{"compound": "low-density amorphous structure of InGaZnO4 at 5.24 grams per cubic centimetre", "system": "O atom (neighbours Ga at 1.84 Å (which has 3 O), Zn at 1.88 Å (4 O), In at 2.15 Å (6 O), In at 2.61 Å (7 O); 2.95 Å from the defect) at an O vacancy (charge +1; the missing O was bonded to 1 In, 2 Ga and 1 Zn; nearest metals Ga at 1.8 Å, Ga at 1.9 Å, In at 2.7 Å, Zn at 2.9 Å and Zn at 3.7 Å)", "method": "LAK on r²SCAN geometries", "remark": "not checked against measurements; a learned potential made the glass; this form is never the stable one in HSE06", "¹⁷O isotropic hfcc [MHz]": -49.4, "¹⁷O hyperfine principal value (smallest in magnitude) [MHz]": -38.0, "¹⁷O hyperfine principal value (intermediate in magnitude) [MHz]": -38.5, "¹⁷O HFC tensor principal value of greatest magnitude [MHz]": -71.5}
{"compound": "amorphous oxide of Ga and Zn in the atomic ratio 2:1", "system": "O atom (neighbours Ga at 1.88 Å (which has 4 O), Ga at 1.93 Å (3 O), Zn at 2.10 Å (5 O), Zn at 2.19 Å (4 O); 2.89 Å from the defect) at an O vacancy holding one H (charge 0; as H on metal; the missing O was bonded to 2 Ga and 1 Zn; nearest metals Ga at 1.7 Å, Ga at 2.1 Å, Zn at 2.2 Å, Ga at 3.1 Å and Ga at 3.3 Å)", "method": "DFT-r2SCAN", "remark": "not checked against measurements; a learned potential made the glass; it may ionize in a larger cell; this form is never the stable one in HSE06", "¹⁷O isotropic hfcc [MHz]": -83.0, "¹⁷O hyperfine principal value (smallest in magnitude) [MHz]": -72.0, "¹⁷O hyperfine principal value (intermediate in magnitude) [MHz]": -72.0, "¹⁷O HFC tensor principal value of greatest magnitude [MHz]": -105}
{"compound": "amorphous oxide of In and Ga in the atomic ratio 2:1", "system": "O atom (neighbours Ga at 1.82 Å (which has 3 O), In at 2.12 Å (5 O), In at 2.21 Å (6 O); 3.5 Å from the defect) at an O vacancy (charge +1; the missing O was bonded to 1 In and 2 Ga; nearest metals Ga at 2.1 Å, Ga at 2.5 Å, In at 2.6 Å, In at 3.3 Å and Ga at 3.3 Å)", "method": "HSE06 on r²SCAN geometries", "remark": "not checked against measurements; a learned potential made the glass; it may ionize in a larger cell; this form is never the stable one in HSE06", "¹⁷O isotropic hfcc [MHz]": -32.6, "¹⁷O hyperfine principal value (smallest in magnitude) [MHz]": -24.4, "¹⁷O hyperfine principal value (intermediate in magnitude) [MHz]": -24.9, "¹⁷O HFC tensor principal value of greatest magnitude [MHz]": -48.5}
{"compound": "Ga2O3 in the amorphous state", "system": "O atom (neighbours Ga at 1.78 Å (which has 4 O), Ga at 1.78 Å (3 O); 3.3 Å from the defect) at an O vacancy (charge +1; the missing O was bonded to 4 Ga; nearest metals Ga at 1.7 Å, Ga at 2.1 Å, Ga at 2.2 Å, Ga at 2.3 Å and Ga at 3.3 Å)", "method": "HSE06 on r²SCAN geometries", "remark": "not checked against measurements; a learned potential made the glass; this form is never the stable one in HSE06", "¹⁷O isotropic hfcc [MHz]": -25.9, "¹⁷O hyperfine principal value (smallest in magnitude) [MHz]": -14.7, "¹⁷O hyperfine principal value (intermediate in magnitude) [MHz]": -15.6, "¹⁷O HFC tensor principal value of greatest magnitude [MHz]": -47.3}